First-principles data

a single K adatom on free-standing monolayer h-BN with a six-atom ring vacancy (adsorption site, 66-atom periodic sheet) was studied in r²SCAN+rVV10, where its ε_HOMO relative to E_vac on the atom's side equals -3.91 eV and its lowest unoccupied level relative to vacuum on the atom side equals -2.63 eV.